DFT-r2SCAN run on Na3YBr6 (sodium yttrium bromide) [Fm-3m, No. 225] finished: average electron effective mass = 0.44 m_e
DFT-HSE06 run on Sc2PbSnO6 [R3] finished: computed E_gap = 3.47 eV
RPBE run on Pt2Si (diplatinum silicide) [I4/mmm, No. 139], +1.6% biaxial strain in the (110) plane finished: density of electronic states g(E) within roughly 0.2 eV on either side of the Fermi level = 0.256 states/eV per atom, mean carrier speed at the Fermi energy = 10.46 10⁵ m/s
DFT-PBEsol run on RuCo2NiSi8 [R3m, No. 160], at 7.5 GPa finished: atomic volume = 12.7 Å³ per atom
PET-OMat-S (machine-learned potential) run on GaAl2As3 [Imm2, No. 44] finished: incompressibility = 64 GPa
DFT-PBEsol run on 27R-silicon carbide, +2.4% biaxial strain in the (0001) plane finished: average electron effective mass = 0.38 m_e [experiment: unstrained SiC (α, P63mc): electron mass 0.6 m_e (averaged effective mass)]
DFT-PBEsol run on AuNiO2 [P63/mmc, No. 194], -3% uniaxial strain along [1-100] finished: atomic volume = 11.0 Å³ per atom
DFT (LDA) run on MnB2 [P6/mmm], +2.25% shear strain between [11-20] and [0001] (remark: not the ground state) finished: total magnetic moment per atom = 0.59 μ_B/atom [experiment: unstrained MnB2 (AlB2 type, P6/mmm): saturation moment per atom 0.0633 μB]
r2SCAN+rVV10 run on PbTeO3 [P21/m], +2% uniaxial strain along [010], other dimensions held finished: computed lowest direct bandgap = 2.664 eV
PET-OMat-S (machine-learned potential) run on PtPdSnSi [Pmc21, No. 26], -1.5% biaxial strain in the (010) plane, other dimensions held finished: strain energy Es = 6.798 meV per atom, avg. in-plane stress (+ = tension) = -4.145 GPa
rigid-ion Morse (force field) run on Zn2SiO4 (zinc silicate) [I-42d, No. 122], +3.6% uniaxial strain along [001] finished: strain energy Es = 3.060 meV per atom, uniaxial stress (+ tensile, − compressive) = 2.396 GPa
PET-MAD-S 1.6 (machine-learned potential) run on BaCd4La [F-43m, No. 216] (remark: without LO-TO splitting) finished: highest optical phonon frequency at Γ = 141 cm-1